Calculated properties

1. rhombohedral Ni5Pt3 (space group R3m, rhombohedral), spins ferromagnetic: rMS-RPBEl (remark: doubtful: it includes the strain energy of another functional's geometry) formation enthalpy -0.02 eV per atom
2. chalcopyrite CuAlS2 (space group I-42d), +4.5% shear strain between [100] and [001]: GGA-PBEsol reciprocal of the direction-averaged inverse hole effective mass 0.660 m_e, strain energy 5.606 meV/atom, σ_shear 2.197 GPa [expt.: unstrained CuAlS2 (I-42d): hole mass = 1.1 m_e (single crystal, heavy holes, topmost valence band V1, from exciton translation mass 1.0-1.3, exciton reflectivity analysis)]
3. Cu2MoBr6 (space group R-3): rev-vdW-DF2 volume 25.5 Å³/atom
4. GeH4 (space group C2/c), at 2 GPa: r2SCAN+rVV10 reciprocal of the direction-averaged inverse hole effective mass 0.843 m_e
5. orthorhombic Hf2MoN6Nb3 (space group Amm2, orthorhombic): SevenNet-0 (machine-learned potential) volume 11.1 Å³/atom
6. monoclinic C14H20CuF12N2O2 (space group P2/c, monoclinic), at 1.5 GPa: HSE06+D3(BJ) largest on-site spin moment 0.661 μ_B
7. RbCaSbCl6 (space group P312): GGA-PBEsol C33 11.45 GPa, C44 6.12 GPa, polycrystalline Poisson's ratio ν (Hill average) 0.334, polycrystalline longitudinal elastic wave velocity vl 2.789 km/s, vt (polycrystal) 1.392 km/s, θD from elastic constants 144.5 K
8. rhombohedral LaLuO3 (space group R-3c, rhombohedral): r²SCAN formation enthalpy -3.79 eV per atom
9. orthorhombic Ag2HgS4Si (space group Pmn21, orthorhombic), -4.5% biaxial strain in the (001) plane: HSE06 calculated minimum direct band gap 1.658 eV, median optical transition energy 6.772 eV, strain energy 26.43 meV/atom, half-trace of the in-plane stress tensor (compression negative) -3.970 GPa
10. monoclinic CoGeNi3Si3 (space group Pm, monoclinic): r²SCAN volume 12.1 Å³/atom
11. orthorhombic Hf2IrPdSi2 (space group Pmn21, orthorhombic): HSE06 (remark: doubtful: it includes the strain energy of another functional's geometry) energy per atom referenced to the P21/c atomic arrangement 11.54 meV/atom
12. Sn2SSe3 (space group P3m1), on the lattice of Mo2SSe3: r2SCAN+D3(BJ) calculated energy band gap 0.00 eV
13. CsCl-type LuZn, -2.4% biaxial strain in the (001) plane, other dimensions held: rev-vdW-DF2 density of states N(E) averaged over approximately EF ± 0.2 eV 0.894 states/eV per atom, average band velocity magnitude at EF 3.691 10⁵ m/s, strain energy 11.47 meV/atom, half-trace of the in-plane stress tensor (compression negative) -4.055 GPa
14. VSeTe (space group P3m1): rVV10 calculated energy band gap 0.00 eV
15. orthorhombic HfMoO8TiZr (space group P222, orthorhombic): r²SCAN largest on-site spin moment 1.194 μ_B
16. orthorhombic HfNTi2 (space group Cmc21, orthorhombic): MACE-MPA-0 (machine-learned potential) formation enthalpy -0.97 eV per atom
17. rhombohedral RhSe2Tl (space group R-3m, rhombohedral): TASK density of states N(E) averaged over approximately EF ± 0.2 eV 0.213 states/eV per atom, average band velocity magnitude at EF 3.168 10⁵ m/s
18. trigonal Cl6CuNiRb2 (space group P-3m1, trigonal): HSE06 magnetic moment 0.30 Bohr magnetons per atom
19. monoclinic Cu2Na2PRb2Sb (space group Pm, monoclinic): PET-MAD-S 1.6+D3(BJ) (machine-learned potential) (remark: doubtful) formation enthalpy -0.41 eV per atom
20. monoclinic Cd2MgZn6 (space group C2/m, monoclinic): r²SCAN volume 17.0 Å³/atom
21. V2NbGa2 (space group P4/mbm), -1.6% uniaxial strain along [110]: HSE12+SOC calculated energy band gap 0.00 eV
22. trigonal BaFeO8S2 (space group P-3m1, trigonal): HSE06 largest on-site spin moment 3.649 μ_B
23. AlB2-type B2Ti: LAK formation enthalpy -1.08 eV per atom [expt.: formation enthalpy = -77.4 kcal/mol, or -1.12 eV/atom (298 K, oxygen bomb calorimetry)]
24. rhombohedral AlFe4Si2V (space group R3m, rhombohedral), R3m order with 25% unlike pairs: r²SCAN volume 10.7 Å³/atom
25. tetragonal As2Hf6TiZr (space group P4/mmm, tetragonal): SevenNet-l3i5 (machine-learned potential) formation enthalpy 0.18 eV per atom
26. orthorhombic ordered Ti2Al0.5Ga0.5 (space group Cmmm, orthorhombic): r²SCAN ρ_calc 4.859 g/cm^3, average distance from each atom to its closest neighbor 2.765 Å, a-axis lattice constant 4.504 Å, b-axis length 9.703 Å, c-axis lattice parameter 4.506 Å, mean bond length between the Ti site and its 9 nearest neighbours 2.822 Å
27. monoclinic C2O4P4Se3 (space group C2/c, monoclinic): HSE06+D3 calculated energy band gap 1.46 eV
28. tetragonal LiMoNaO4 (space group I-4, tetragonal): r²SCAN formation enthalpy -2.26 eV per atom
29. tetragonal FeP2RuSr (space group I-4m2, tetragonal): MS-B86bl density of states N(E) averaged over approximately EF ± 0.2 eV 0.451 states/eV per atom
30. hexagonal FeSc6Se2 (space group P-62m, hexagonal): PBEsol+DMFT maximum long-time d-shell magnetic moment in the paramagnetic phase 0.325 μ_B, largest instantaneous d-shell magnetic moment 1.810 μ_B, quasi-particle mass in units of the bare band mass 1.077
31. triclinic C4N5S3 (space group P-1, triclinic), -2% uniaxial strain along [010]: HSE12 calculated energy band gap 0.00 eV
32. full-Heusler Co2GaZr, -2% biaxial strain in the (001) plane: GGA-PBEsol density of states N(E) averaged over approximately EF ± 0.2 eV 0.611 states/eV per atom, average band velocity magnitude at EF 2.591 10⁵ m/s, spin polarization near EF 39.49 %, largest on-site spin moment 0.504 μ_B, magnetocrystalline anisotropy energy (positive for an easy axis) -0.002 meV/atom, uniaxial magnetocrystalline anisotropy constant Ku (positive for easy axis) -0.021 MJ/m³